Calculated properties

| compound | space group | functional | result |
|---|---|---|---|
| GaCdNaF6 | P-31c | r2SCAN | average electron effective mass 0.51 mₑ |
| HfMoGe | Pnma | r2SCAN | real relative permittivity (n² − k²) at 633 nm 9.1; imaginary permittivity ε″ at 633 nm 22 |
| HfCoNa2F8 | Cmmm | r²SCAN+U | distance between the nearest cobalt and fluorine atoms 1.89 angstrom; distance between the nearest hafnium and fluorine atoms 1.99 angstrom; distance between the nearest sodium and fluorine atoms 2.21 angstrom |
| antimony oxychloride | P21/c | r2SCAN | distance between the nearest antimony and oxygen atoms 1.96 angstrom; distance between the nearest antimony and chlorine atoms 2.41 angstrom |
| In8IrSr2 | P4/mmm | r2SCAN | intraband plasma frequency 4.39 eV; Fermi velocity vF (rms) 6.93 ×10⁵ m/s; figure of merit ρ0λ 19.1 ×10⁻¹⁶ Ω m²; smallest principal plasma frequency 3.25 eV; ħω_p (max) 4.86 eV; resistivity × MFP along the best axis 16.1 ×10⁻¹⁶ Ω m² |
| Cu3B2P2O9(HPO4)(OH)2 | Cc | r2SCAN | C44 39.6 GPa; C55 40.5 GPa; C66 69.3 GPa; C15 1.9 GPa; C25 -3.9 GPa; C35 23.5 GPa |
| Ga2PdMgBa | Imm2 | r2SCAN | distance between the nearest palladium and gallium atoms 2.62 angstrom; distance between the nearest magnesium and palladium atoms 2.65 angstrom; distance between the nearest barium and gallium atoms 3.44 angstrom |
| Cr3B7O13F | F-43c | r²SCAN+U | DOS effective mass md* of the conduction band 21 mₑ; conduction band effective density of states Nc at 300 K 2.5e+21 per cm³; ΔE to next CB (same spin) 0.00 eV; hole DOS effective mass 33 mₑ; effective density of states at the valence band edge at 300 K 4.8e+21 per cm³; VB1–VB2 splitting in the spin channel of the VBM 0.00 eV |